Relaxed structures from a DFT study of an O vacancy near the interface of HfO2 on GaN(0001)

They can include metastable forms and reference structures, such as a clean host or a free molecule. Learned potentials proposed many of the starting structures, and made any amorphous part.

A periodic cell (Ga75H4Hf36N75O72, charge +2), relaxed in r2SCAN:
262
Lattice="11.4785 0 0 -0.4415 11.47 0 0.3635 -0.1144 23.3649" pbc="T T T"
N 8.901 2.637 0.03
N 10.235 7.876 0.031
N 6.698 0.419 0.071
N 0.599 1.663 0.09
N 5.735 3.378 0.085
N 10.975 4.772 0.113
N 4.88 6.359 0.129
N 1.8 7.024 0.093
N 0.978 10.27 0.084
N 2.559 3.958 0.2
N 8.011 5.628 0.23
N 6.978 8.615 0.158
N 4.129 9.323 0.158
N 3.647 0.976 0.333
N 9.319 10.957 0.284
Ga 0.528 8.44 0.679
Ga 8.8 9.089 0.669
Ga 8.464 0.863 0.768
Ga 10.7 2.955 0.765
Ga 7.504 3.8 0.792
Ga 4.345 4.569 0.773
Ga 1.259 5.28 0.826
Ga 9.827 6.137 0.822
Ga 5.823 10.054 0.803
Ga 2.785 10.589 0.75
Ga 5.372 1.621 0.875
Ga 6.627 6.861 0.942
Ga 3.511 7.583 0.874
Ga -0.347 11.438 0.931
Ga 2.253 2.194 0.959
N 8.464 0.779 2.728
N 10.673 3.018 2.746
N 7.567 3.826 2.749
N 4.442 4.578 2.748
N 0.505 8.405 2.682
N 8.879 9.149 2.683
N 2.729 10.673 2.737
N 5.373 1.545 2.799
N 1.353 5.331 2.775
N 9.77 6.115 2.766
N 6.664 6.862 2.841
N 3.569 7.622 2.798
N 5.819 9.977 2.763
N -0.376 11.444 2.83
N 2.267 2.253 2.866
Ga 6.712 0.272 3.414
Ga 3.615 0.974 3.426
Ga 8.902 2.547 3.401
Ga 5.796 3.336 3.411
Ga 2.693 4.068 3.424
Ga 11.075 4.813 3.411
Ga 8.017 5.599 3.431
Ga 4.887 6.345 3.434
Ga 1.788 7.123 3.402
Ga 10.216 7.912 3.371
Ga 7.133 8.677 3.396
Ga 4.056 9.419 3.39
Ga 0.972 10.158 3.399
Ga 9.311 10.925 3.382
Ga 0.487 1.763 3.464
N 10.22 7.896 5.344
N 4.059 9.409 5.349
N 9.337 10.939 5.344
N 6.717 0.246 5.36
N 3.619 0.996 5.371
N 0.5 1.773 5.402
N 8.912 2.54 5.365
N 5.821 3.314 5.36
N 2.716 4.072 5.379
N 11.094 4.827 5.377
N 8.022 5.601 5.38
N 4.921 6.361 5.379
N 1.819 7.123 5.362
N 7.143 8.656 5.357
N 0.957 10.173 5.36
Ga 11.541 -0.023 5.997
Ga 8.478 0.751 6.006
Ga 5.394 1.518 5.982
Ga 2.283 2.272 5.986
Ga 10.665 3.052 6.045
Ga 7.591 3.814 6.005
Ga 4.493 4.577 6.002
Ga 1.382 5.342 6.009
Ga 9.786 6.119 6.017
Ga 6.692 6.879 6.009
Ga 3.591 7.635 5.995
Ga 0.498 8.393 6.005
Ga 8.902 9.166 6.013
Ga 5.822 9.929 5.994
Ga 2.732 10.676 5.985
N 5.421 1.507 7.93
N 2.298 2.27 7.936
N 2.74 10.679 7.933
N 11.553 -0.005 7.96
N 8.496 0.748 7.967
N 10.689 3.057 8.026
N 7.616 3.81 7.96
N 4.521 4.57 7.951
N 1.397 5.34 7.98
N 9.788 6.119 7.992
N 6.699 6.876 7.976
N 3.598 7.63 7.96
N 0.499 8.388 7.968
N 8.91 9.176 7.979
N 5.829 9.922 7.95
Ga 3.649 1.002 8.521
Ga 2.751 4.054 8.535
Ga 0.964 10.184 8.543
Ga 6.735 0.224 8.591
Ga 0.551 1.762 8.609
Ga 8.912 2.522 8.616
Ga 5.854 3.286 8.565
Ga 11.109 4.861 8.642
Ga 8.019 5.596 8.613
Ga 4.926 6.362 8.594
Ga 1.835 7.13 8.599
Ga 10.21 7.904 8.647
Ga 7.149 8.663 8.625
Ga 4.068 9.413 8.579
Ga 9.363 10.948 8.646
N 3.693 1.003 10.45
N 6.772 0.205 10.549
N 5.89 3.27 10.514
N 2.797 4.042 10.476
N 4.066 9.416 10.543
N 0.975 10.188 10.478
N 0.597 1.774 10.615
N 8.928 2.514 10.6
N 8.002 5.589 10.582
N 4.902 6.359 10.57
N 1.819 7.124 10.592
N 10.2 7.92 10.625
N 7.145 8.668 10.585
N 9.388 10.963 10.626
N 11.123 4.883 10.664
Ga 5.449 1.489 11.134
Ga 2.429 2.268 11.102
Ga 10.703 3.058 11.115
Ga 4.558 4.531 11.105
Ga 1.493 5.283 11.112
Ga 0.496 8.456 11.128
Ga 2.739 10.714 11.056
Ga 11.613 -0.048 11.208
Ga 7.614 3.796 11.191
Ga 6.683 6.899 11.162
Ga 3.587 7.661 11.181
Ga 5.809 9.934 11.222
Ga 8.49 0.728 11.25
Ga 9.726 6.157 11.291
Ga 8.882 9.192 11.35
O 5.496 1.231 12.935
O 4.825 4.195 12.945
O 2.079 5.239 12.935
H 8.742 9.371 12.912
O 2.564 10.978 12.853
O 2.637 2.34 12.998
O 10.677 2.886 12.979
O 6.372 6.887 13.012
O 0.65 8.61 13.012
O 0.404 -0.053 13.079
O 7.72 3.772 13.136
O 9.245 6.349 13.075
O 3.388 7.871 13.077
O 5.737 9.874 13.106
O 8.4 0.768 13.226
Hf 0.746 1.786 13.829
Hf 1.538 7.015 13.878
Hf 4.04 0.754 14.094
Hf 6.371 5.099 14.089
Hf 9.023 2.541 14.196
Hf 5.09 7.997 14.216
Hf 3.317 4.269 14.292
Hf 1.304 10.149 14.364
Hf 6.951 10.907 14.472
O 4.636 6.028 14.641
O 11.414 6.023 14.672
Hf 9.406 6.239 14.963
O 6.801 8.901 15.045
O 1.989 0.751 15.115
O 1.489 3.294 15.063
O 3.25 10.383 15.114
O 10.639 1.571 15.179
O 4.085 2.434 15.404
O 2.346 5.809 15.429
O 5.808 0.323 15.505
O 9.632 4.2 15.503
O 1.501 8.246 15.483
O 7.43 6.171 15.565
O 6.004 4.066 15.805
O -0.108 10.198 15.826
O 7.95 2.092 15.879
O 8.501 10.698 15.9
Hf 0.623 4.75 16.149
O 9.683 7.917 16.179
O 4.28 8.305 16.208
Hf 10.646 0.201 16.673
Hf 5.965 2.177 16.723
Hf 2.54 2.033 16.838
Hf 7.833 8.772 16.756
Hf 4.306 10.353 16.844
Hf 2.903 7.055 16.977
O 2.309 4.09 17.233
Hf -0.044 8.588 17.189
O 4.466 5.741 17.321
O 6.261 9.978 17.26
Hf 9.043 3.314 17.407
O 0.488 6.44 17.388
Hf 6.467 5.371 17.456
O 3.513 0.36 17.63
O 0.805 1.387 17.572
O 11.125 3.924 17.697
O 7.118 3.415 17.931
O 8.872 5.375 17.936
O 1.943 8.781 17.909
O 7.086 7.281 18.044
O 9.778 1.507 18.072
O 4.228 2.659 18.172
O 10.644 10.247 18.192
O 6.051 0.779 18.301
O 8.234 9.535 18.707
Hf 3.54 4.556 18.851
Hf 10.641 5.651 18.928
O 4.413 9.853 18.878
O 10.418 7.696 19.025
O 2.8 6.569 19.05
Hf 11.464 2.376 19.247
Hf 6.421 10.478 19.238
O 5.571 4.87 19.364
Hf 4.338 0.941 19.592
O 1.81 3.318 19.564
O 9.875 3.689 19.665
Hf 2.85 8.907 19.69
Hf 7.984 7.49 19.903
Hf 9.656 10.515 19.944
O 11.442 0.639 20.319
O 2.433 10.762 20.308
O 8.35 0.179 20.422
O 6.467 8.814 20.464
O 5.436 2.428 20.734
O 0.493 5.848 20.701
O 5.739 -0.019 20.776
O 9.464 6.076 20.802
O 1.383 8.2 20.912
O 3.424 4.698 21.011
O 9.055 8.781 21.014
O 3.935 7.758 21.053
O 2.83 1.521 21.177
Hf 6.013 4.342 21.232
O 6.805 6.36 21.182
Hf 10.864 7.786 21.235
O 11.141 9.87 21.193
O 11.481 2.994 21.338
O 7.794 3.436 21.252
Hf 2.359 6.469 21.335
Hf 7.062 1.324 21.513
Hf 1.978 3.208 21.642
Hf 1.015 11.333 21.573
Hf 9.803 4.033 21.676
Hf 5.674 7.943 22.07
H 8.201 5.793 22.621
H 9.764 10.855 22.636
H 3.988 0.981 22.685

A periodic cell (Ga75H4Hf36N75O72), relaxed in r2SCAN:
262
Lattice="11.4785 0 0 -0.4415 11.47 0 0.3635 -0.1144 23.3649" pbc="T T T"
N 8.906 2.567 0.027
N 5.738 3.297 0.044
N 4.875 6.308 0.025
N 1.777 6.978 0.05
N 6.674 0.389 0.064
N 0.527 1.539 0.147
N 2.525 3.927 0.084
N 10.942 4.697 0.101
N 10.202 7.846 0.076
N 0.958 10.216 0.076
N 7.983 5.587 0.236
N 6.95 8.589 0.165
N 4.124 9.291 0.166
N 9.284 10.89 0.31
N 3.637 0.923 0.366
Ga 4.335 4.503 0.706
Ga 0.522 8.392 0.688
Ga 8.758 9.051 0.73
Ga 8.438 0.81 0.77
Ga 10.701 2.876 0.8
Ga 7.499 3.747 0.774
Ga 1.228 5.227 0.778
Ga 9.802 6.074 0.816
Ga 3.495 7.533 0.845
Ga 5.804 10.041 0.819
Ga 2.76 10.544 0.764
Ga 5.356 1.568 0.898
Ga 2.209 2.152 0.88
Ga 6.607 6.816 0.923
Ga -0.383 11.341 0.981
N 8.446 0.74 2.733
N 7.553 3.787 2.733
N 4.426 4.54 2.691
N 1.337 5.29 2.732
N 0.492 8.364 2.678
N 8.855 9.11 2.712
N 2.707 10.632 2.745
N 5.357 1.511 2.814
N 2.245 2.225 2.811
N 10.656 2.977 2.76
N 9.756 6.076 2.758
N 6.642 6.826 2.823
N 3.556 7.581 2.769
N 5.802 9.947 2.77
N 11.082 11.387 2.869
Ga 6.696 0.241 3.43
Ga 3.586 0.948 3.412
Ga 8.882 2.51 3.406
Ga 5.78 3.308 3.4
Ga 2.677 4.03 3.393
Ga 11.065 4.777 3.406
Ga 8.001 5.561 3.422
Ga 4.868 6.301 3.417
Ga 1.777 7.076 3.388
Ga 10.203 7.869 3.376
Ga 7.105 8.637 3.409
Ga 4.037 9.381 3.39
Ga 0.96 10.11 3.423
Ga 9.286 10.89 3.412
Ga 0.483 1.723 3.459
N 1.808 7.098 5.348
N 10.21 7.872 5.344
N 4.044 9.386 5.349
N 6.702 0.224 5.372
N 3.6 0.975 5.362
N 0.494 1.747 5.398
N 8.896 2.516 5.367
N 5.806 3.296 5.352
N 2.704 4.047 5.354
N 11.086 4.804 5.368
N 8.01 5.578 5.372
N 4.906 6.334 5.364
N 7.126 8.632 5.364
N 0.946 10.144 5.376
N 9.321 10.916 5.365
Ga 8.464 0.732 6.021
Ga 5.375 1.501 5.979
Ga 2.272 2.255 5.988
Ga 10.656 3.029 6.038
Ga 7.577 3.795 6.005
Ga 4.474 4.554 5.998
Ga 1.374 5.318 6.004
Ga 9.775 6.096 6.017
Ga 6.677 6.852 6.008
Ga 3.578 7.61 5.992
Ga 0.488 8.365 6.015
Ga 8.89 9.14 6.022
Ga 5.806 9.907 6
Ga 2.719 10.658 5.991
Ga 11.09 11.425 6.007
N 5.406 1.501 7.931
N 2.289 2.267 7.942
N 2.728 10.677 7.943
N 11.545 -0.013 7.971
N 8.484 0.739 7.981
N 10.681 3.046 8.017
N 7.604 3.804 7.962
N 4.505 4.562 7.951
N 1.39 5.333 7.976
N 9.781 6.111 7.991
N 6.689 6.867 7.978
N 3.588 7.623 7.96
N 0.49 8.38 7.979
N 8.902 9.167 7.987
N 5.816 9.917 7.957
Ga 3.637 1 8.534
Ga 2.736 4.053 8.548
Ga 6.72 0.221 8.593
Ga 0.541 1.758 8.615
Ga 8.908 2.518 8.614
Ga 5.84 3.28 8.564
Ga 11.103 4.849 8.644
Ga 8.017 5.591 8.615
Ga 4.915 6.354 8.591
Ga 1.826 7.121 8.608
Ga 7.14 8.657 8.621
Ga 4.054 9.408 8.581
Ga 0.953 10.176 8.56
Ga 10.201 7.894 8.66
Ga 9.357 10.939 8.655
N 3.684 1.014 10.469
N 5.881 3.274 10.518
N 2.784 4.056 10.497
N 4.056 9.427 10.548
N 0.968 10.193 10.502
N 6.761 0.215 10.557
N 0.594 1.777 10.626
N 8.926 2.518 10.602
N 8.008 5.599 10.59
N 4.901 6.365 10.572
N 1.818 7.132 10.611
N 10.191 7.927 10.645
N 7.138 8.681 10.582
N 9.387 10.967 10.64
N 11.118 4.881 10.667
Ga 5.443 1.496 11.15
Ga 2.417 2.283 11.117
Ga 10.701 3.063 11.118
Ga 4.552 4.538 11.106
Ga 1.473 5.299 11.146
Ga 6.684 6.908 11.139
Ga 2.731 10.723 11.072
Ga 11.61 -0.033 11.23
Ga 8.486 0.737 11.239
Ga 7.611 3.803 11.173
Ga 3.587 7.669 11.178
Ga 0.487 8.456 11.151
Ga 5.8 9.943 11.208
Ga 9.741 6.157 11.319
Ga 8.873 9.199 11.355
H 8.718 9.384 12.917
O 2.583 11.007 12.877
O 5.491 1.256 12.961
O 2.636 2.377 13.029
O 10.674 2.92 12.996
O 4.841 4.222 12.956
O 2.109 5.258 12.973
O 6.382 6.941 12.996
O 0.666 8.68 13.039
O 0.417 0.014 13.107
O 7.708 3.779 13.124
O 9.217 6.334 13.107
O 3.387 7.909 13.087
O 5.715 9.912 13.101
O 8.393 0.794 13.222
Hf 0.754 1.852 13.88
Hf 1.546 7.055 13.864
Hf 6.401 5.147 14.046
Hf 4.006 0.829 14.118
Hf 9.012 2.573 14.183
Hf 5.106 8.047 14.193
Hf 3.348 4.334 14.315
Hf 1.311 10.208 14.372
Hf 6.908 10.977 14.446
O 4.655 6.069 14.628
O 11.426 6.068 14.717
Hf 9.419 6.254 14.986
O 6.808 8.96 15.026
O 1.971 0.806 15.142
O 10.618 1.614 15.199
O 1.503 3.355 15.154
O 3.219 10.479 15.178
O 4.053 2.506 15.445
O 5.782 0.398 15.496
O 9.584 4.218 15.514
O 2.371 5.882 15.466
O 7.441 6.22 15.544
O 1.501 8.279 15.505
O 6.078 4.093 15.756
O -0.131 10.199 15.813
O 7.981 2.066 15.877
O 8.487 10.747 15.869
Hf 0.662 4.853 16.214
O 9.661 7.956 16.189
O 4.321 8.417 16.169
Hf 10.652 0.207 16.644
Hf 5.96 2.232 16.7
Hf 7.833 8.889 16.72
Hf 2.526 2.161 16.947
Hf 2.988 7.191 16.942
Hf 4.289 10.493 16.897
O 4.583 5.82 17.249
Hf -0.059 8.609 17.159
O 6.243 10.054 17.258
Hf 9.077 3.249 17.389
O 2.304 4.25 17.358
Hf 6.601 5.399 17.388
O 0.76 1.358 17.476
O 0.386 6.491 17.491
O 3.454 0.48 17.702
O 11.157 3.893 17.695
O 7.171 3.408 17.903
O 1.894 8.822 17.91
O 8.887 5.33 17.968
O 7.127 7.349 17.973
O 9.788 1.443 18.103
O 4.386 2.836 18.058
O 5.922 0.775 18.249
O 10.59 10.198 18.195
O 8.167 9.622 18.731
Hf 3.731 4.728 18.765
O 4.358 9.776 18.843
Hf 10.609 5.582 18.994
O 2.985 6.71 18.991
Hf 11.525 2.3 19.189
O 10.132 7.588 19.165
O 2.173 2.643 19.344
O 5.76 5.016 19.294
Hf 6.318 10.57 19.253
Hf 4.193 1.198 19.622
O 9.928 3.599 19.671
Hf 2.769 8.966 19.71
Hf 7.936 7.659 19.805
Hf 9.601 10.579 19.954
O 11.397 0.626 20.295
O 2.318 10.778 20.339
O 8.266 0.238 20.435
O 6.4 8.88 20.447
O 1.2 5.111 20.461
O 5.446 2.564 20.64
O 5.617 0.111 20.742
O 1.204 7.886 20.746
O 3.741 4.717 20.919
O 9.957 5.882 21.022
O 6.955 6.445 21.147
O 3.892 7.884 21.092
O 8.977 8.883 21.076
Hf 6.054 4.467 21.186
O 11.138 9.906 21.192
O 11.639 2.895 21.282
O 7.816 3.466 21.262
Hf 2.479 6.428 21.303
Hf 10.737 7.897 21.33
O 2.896 1.505 21.393
Hf 2.1 3.345 21.43
Hf 6.982 1.407 21.531
Hf 1.409 -0.032 21.654
Hf 9.901 3.877 21.709
Hf 5.684 7.977 22.082
H 8.23 5.724 22.614
H 3.983 0.91 22.714
H 9.74 10.769 22.663

A periodic cell (Ga75H4Hf36N75O72), relaxed in r2SCAN:
262
Lattice="11.4785 0 0 -0.4415 11.47 0 0.3635 -0.1144 23.3649" pbc="T T T"
N 6.714 0.446 0.065
N 0.588 1.69 0.126
N 8.908 2.646 0.077
N 5.746 3.437 0.088
N 4.878 6.425 0.14
N 10.265 7.898 0.058
N 0.998 10.302 0.086
N 2.556 4.036 0.174
N 10.961 4.763 0.18
N 1.851 7.079 0.198
N 7.014 8.659 0.192
N 4.165 9.379 0.191
N 3.651 1.031 0.316
N 8.001 5.666 0.267
N 9.336 10.975 0.288
Ga 0.55 8.475 0.689
Ga 8.84 9.108 0.684
Ga 2.8 10.638 0.737
Ga 8.478 0.885 0.774
Ga 5.384 1.67 0.84
Ga 10.692 2.967 0.798
Ga 7.521 3.825 0.788
Ga 4.353 4.619 0.755
Ga 1.238 5.316 0.839
Ga 9.827 6.15 0.822
Ga 5.845 10.101 0.825
Ga 2.25 2.257 0.917
Ga 3.561 7.659 0.921
Ga -0.325 11.463 0.929
Ga 6.634 6.891 0.953
N 8.468 0.792 2.74
N 4.442 4.611 2.746
N 0.511 8.432 2.703
N 8.89 9.169 2.7
N 2.735 10.703 2.737
N 0.071 -0.009 2.838
N 5.378 1.57 2.78
N 2.27 2.287 2.844
N 10.671 3.033 2.784
N 7.569 3.848 2.76
N 1.35 5.356 2.796
N 9.771 6.139 2.783
N 3.583 7.658 2.841
N 5.83 10.003 2.783
N 6.666 6.889 2.854
Ga 6.713 0.302 3.414
Ga 3.614 1.007 3.404
Ga 8.9 2.564 3.407
Ga 5.794 3.361 3.397
Ga 2.692 4.095 3.416
Ga 11.073 4.832 3.416
Ga 8.02 5.619 3.435
Ga 4.892 6.369 3.445
Ga 1.793 7.146 3.408
Ga 10.225 7.929 3.38
Ga 7.142 8.7 3.403
Ga 4.062 9.457 3.404
Ga 0.98 10.181 3.403
Ga 9.318 10.944 3.388
Ga 0.497 1.782 3.459
N 6.71 0.26 5.361
N 3.611 1.01 5.357
N 0.499 1.782 5.402
N 8.904 2.548 5.374
N 5.811 3.328 5.354
N 2.709 4.086 5.375
N 11.089 4.838 5.385
N 8.017 5.614 5.388
N 4.919 6.377 5.39
N 1.816 7.137 5.374
N 10.218 7.907 5.356
N 7.141 8.671 5.366
N 4.055 9.429 5.362
N 0.956 10.184 5.367
N 9.333 10.947 5.353
Ga 11.539 -0.013 5.995
Ga 8.471 0.757 6.008
Ga 5.382 1.53 5.972
Ga 2.279 2.287 5.98
Ga 10.661 3.062 6.04
Ga 7.581 3.825 6.002
Ga 4.482 4.591 5.996
Ga 1.376 5.353 6.013
Ga 9.783 6.128 6.021
Ga 6.689 6.894 6.017
Ga 3.586 7.651 6.002
Ga 0.494 8.405 6.017
Ga 8.9 9.173 6.025
Ga 5.818 9.942 5.998
Ga 2.725 10.694 5.989
N 5.399 1.505 7.914
N 2.285 2.276 7.927
N 4.501 4.58 7.939
N 5.815 9.923 7.95
N 2.723 10.681 7.937
N 11.54 -0.008 7.954
N 8.478 0.736 7.966
N 10.676 3.057 8.019
N 7.598 3.811 7.956
N 1.385 5.34 7.984
N 9.781 6.113 7.99
N 6.689 6.885 7.982
N 3.586 7.636 7.966
N 0.486 8.389 7.98
N 8.901 9.167 7.99
Ga 3.629 1.006 8.524
Ga 5.823 3.287 8.54
Ga 2.739 4.055 8.543
Ga 6.707 0.224 8.589
Ga 0.539 1.759 8.6
Ga 8.898 2.513 8.598
Ga 8.012 5.602 8.609
Ga 4.915 6.365 8.597
Ga 1.825 7.129 8.608
Ga 7.135 8.673 8.645
Ga 4.057 9.419 8.591
Ga 0.946 10.187 8.557
Ga 9.357 10.939 8.65
Ga 11.099 4.858 8.655
Ga 10.197 7.887 8.667
N 3.658 0.998 10.444
N 6.722 0.201 10.538
N 5.837 3.263 10.468
N 2.783 4.03 10.48
N 4.048 9.416 10.547
N 0.945 10.185 10.49
N 0.575 1.759 10.582
N 8.902 2.483 10.575
N 7.989 5.585 10.566
N 4.891 6.357 10.565
N 1.808 7.112 10.595
N 10.185 7.872 10.638
N 7.124 8.682 10.601
N 9.38 10.937 10.622
N 11.113 4.859 10.673
Ga 5.41 1.494 11.132
Ga 2.391 2.258 11.115
Ga 10.683 3.03 11.085
Ga 7.565 3.781 11.101
Ga 4.542 4.531 11.125
Ga 1.485 5.269 11.135
Ga 0.475 8.44 11.126
Ga 2.717 10.709 11.062
Ga 11.592 -0.039 11.243
Ga 8.451 0.676 11.21
Ga 6.675 6.898 11.155
Ga 3.577 7.656 11.183
Ga 5.782 9.945 11.284
Ga 9.702 6.112 11.37
Ga 8.882 9.161 11.366
O 5.399 1.291 12.929
O 10.613 2.796 12.942
O 4.863 4.235 12.948
O 2.135 5.242 12.93
H 8.845 9.259 12.918
O 2.532 10.981 12.851
O 2.554 2.324 12.998
O 7.569 3.668 12.983
O 6.408 6.907 12.998
O 0.649 8.61 12.996
O 0.363 0.013 13.114
O 9.202 6.168 13.148
O 3.402 7.862 13.067
O 5.659 9.931 13.149
O 8.319 0.625 13.156
Hf 0.713 1.857 13.934
Hf 1.555 7.01 13.866
Hf 8.871 2.459 13.975
Hf 3.98 0.773 14.111
Hf 6.488 5.125 14.099
Hf 5.124 8.033 14.191
Hf 3.398 4.319 14.334
Hf 1.273 10.144 14.341
O 4.734 6.031 14.635
O 11.439 5.958 14.584
Hf 6.938 11.005 14.677
O 6.835 8.948 14.974
O 1.502 3.356 15.09
Hf 9.458 6.141 15.104
O 3.152 10.391 15.138
O 1.936 0.777 15.153
O 9.045 4.088 15.199
O 10.51 1.738 15.319
O 4.048 2.48 15.407
O 2.422 5.864 15.399
O 5.627 0.364 15.527
O 1.48 8.238 15.465
O 7.826 1.742 15.658
O 7.453 6.322 15.661
O 6.049 4.072 15.767
O -0.104 10.148 15.804
O 8.586 10.654 15.887
O 4.307 8.323 16.146
Hf 0.672 4.867 16.189
O 9.703 7.886 16.278
Hf 10.711 0.141 16.661
Hf 5.965 2.187 16.715
Hf 7.797 8.691 16.692
Hf 4.242 10.346 16.843
Hf 2.55 2.096 16.891
Hf 9.195 3.031 17.006
Hf 2.975 7.051 16.997
O 6.29 10.129 17.102
O 2.387 4.156 17.248
Hf 0.03 8.548 17.188
O 4.539 5.735 17.305
O 0.71 6.477 17.418
O 11.165 3.708 17.537
Hf 6.569 5.425 17.456
O 0.842 1.318 17.566
O 3.526 0.397 17.687
O 7.391 3.402 17.702
O 2.048 8.817 17.879
O 6.78 7.474 17.995
O 9.782 1.371 18.06
O 4.301 2.69 18.151
O 10.7 10.193 18.181
O 6.101 0.837 18.325
Hf 10.388 5.605 18.605
O 8.419 5.814 18.616
O 8.253 9.489 18.639
Hf 3.648 4.594 18.842
O 4.468 9.777 18.831
O 10.613 7.61 19.047
O 2.971 6.601 19.074
Hf 6.439 10.485 19.144
Hf 11.492 2.362 19.198
O 5.73 4.784 19.272
O 1.864 3.25 19.49
Hf 4.345 0.972 19.635
O 9.982 3.786 19.566
Hf 2.881 8.857 19.711
Hf 7.937 7.484 19.781
Hf 9.702 10.461 19.91
O 11.472 0.587 20.255
O 8.395 0.128 20.393
O 2.482 10.705 20.362
O 6.517 8.885 20.462
O 5.772 -0.04 20.734
O 5.509 2.4 20.731
O 1.44 7.945 20.906
O 9.116 8.707 20.938
O 3.79 4.658 21
O 9.806 5.992 21
O 2.83 1.559 21.138
O 4.06 7.877 21.071
O 7.866 3.389 21.232
Hf 6.036 4.334 21.172
O 1.163 5.274 21.167
O 6.843 6.393 21.174
Hf 10.905 7.754 21.229
O 11.224 9.836 21.162
O 11.451 2.865 21.299
Hf 1.483 -0.077 21.54
Hf 7.122 1.287 21.463
Hf 2.669 6.426 21.532
Hf 1.91 3.382 21.575
Hf 9.851 4.019 21.61
Hf 5.784 8.017 22.07
H 8.237 5.798 22.645
H 9.779 10.878 22.639
H 3.97 1.04 22.666
